Calculated properties

Within PBEsol ΔSCF on r2SCAN+rVV10 geometries, a surface N atom (bonded to H and 2 Hf, and to Cl of the adsorbate; level with the adsorbate-free surface's top heavy atom) beside reacted Cl2 (split into Cl (on Hf) and Cl (on N)) on aminated monoclinic HfO2(001), with 3.8 bridging NH2 and 3.8 bridging OH per nm² (coverage 0.95 per nm²) (remark: its lab check passed, but had no case like this; the surface is metastable, as it has a lower form; other products may be lower) is found to have a N 1s binding energy (referenced to the vacuum level of the adsorbate-free surface, calibrated to one measured line) of 403.19 eV.
A Ti–B defect pair (Ti$_{Hf}$–B$_{Si}$) in zircon-type HfSiO$_4$ (charge 0, spin 1/2, about Cs symmetry, nucleus: Hf with 8 O at 2.09 to 2.31 Å, 2.31 Å from the atom with the most spin) was studied in DFT-HSE06 (remark: hardly checked against measurements for such a metal; a lower, rearranged state exists; the isotropic part lacks core polarization), where its A$_{iso}$(¹⁷⁷Hf) equals -14.1 MHz and its ¹⁷⁷Hf anisotropic hyperfine parameter b (A∥ = a + 2b) equals -0.57 MHz.
TaBr(ads) → Ta(ads) + Br(ads) on Al$_3$Ta(110) (Al termination) with 6.5 Al nm⁻² preadsorbed (supercell area of 1.4 nm²) was studied in harmonic transition-state theory on r2SCAN+rVV10//rev-vdW-DF2 (remark: the same calculation in rev-vdW-DF2 missed its lab check on clean surfaces' barriers; the barrier may be too high, as the path starts above the reactants' lowest state; the surface itself rearranges), where its log₁₀ of the forward rate constant k$_f$ (s⁻¹) at 200 °C equals -0.1, its log₁₀ of the forward rate constant k$_f$ (s⁻¹) at 300 °C equals 2.0 and its log₁₀ of the forward rate constant k$_f$ (s⁻¹) at 400 °C equals 3.5.
Within DD-PBE0 on HSE06 geometries, S on N's site next to a vacancy of Ga in wurtzite GaN (space group P63mc) (charge -1, spin 1/2, about C1 symmetry, nucleus: N with 4 Ga at 1.95 to 1.96 Å, 2.97 Å from the atom with the most spin) is found to have an isotropic ¹⁴N hfcc of 5.20 MHz, an axial part b of the ¹⁴N hyperfine interaction (A∥ = a$_{iso}$ + 2b) of 2.19 MHz, a C$_Q$(¹⁴N) of -0.08 MHz and an atomic spin population (Voronoi partitioning) of 0.039 electrons.
Within TASK, an interstitial O atom close to the interface of a-Al$_2$O$_3$ with bixbyite-type In$_2$O$_3$(001) (7.5 Å into the bixbyite In2O3 from interface 1, bonded to 1 In + 2 O at charge +2, bonded to 4 In at charge -2) (remark: one site in one model; the same calculation in HSE06 missed its lab check) is found to have an E$_V$-referenced ε(+1/0) of bixbyite In$_2$O$_3$ of 0.43 eV.
Pd on Si's site in NbSi2 (space group P6222) (rich limits set by the pure elements or spontaneous vacancies, ignoring other compounds) was studied in RPBE on r2SCAN geometries (remark: not checked against measurements), where its solution energy of Pd under Nb-rich conditions, relative to bulk Pd equals 0.22 eV and its solution energy of Pd under Si-rich conditions, relative to bulk Pd equals 1.01 eV.
Within PBEsol ΔSCF on HSE06 geometries, a Zr atom (bonded to 6 O at 1.94 to 2.64 Å; 4.2 Å from the defect's centre; 4.7 Å into the amorphous Hf0.5Zr0.5O2 from the SiO2/Hf0.5Zr0.5O2 interface nearest the channel's upper face) at interstitial H (charge +1; 1.4 Å into the amorphous Hf0.5Zr0.5O2 from the SiO2/Hf0.5Zr0.5O2 interface nearest the channel's lower face) in a stack of Hf$_{0.5}$Zr$_{0.5}$O$_2$/SiO$_2$/Si(001) (remark: atoms' shifts narrowly missed their lab check; one small model of the interface; without the defect, a final state kept from drawing electrons into an empty level; a final state kept from drawing electrons into an empty level) is found to have a Zr 3d BE shift vs. the same atom without the defect of -0.22 eV, an initial-state contribution to the Zr 3d core-level shift relative to the same atom without the defect of -0.22 eV and a final-state relaxation contribution to the Zr 3d BE shift vs. the same atom with no defect of 0.00 eV.
Within RPBE//rev-vdW-DF2, *CH$_3$CCHCCH$_2$ → *CH$_3$CCHCCH + *H on NiAl(100) (Al-terminated) (remark: not checked against measurements) is found to have a reaction energy for separately adsorbed reactants and products of 0.08 eV.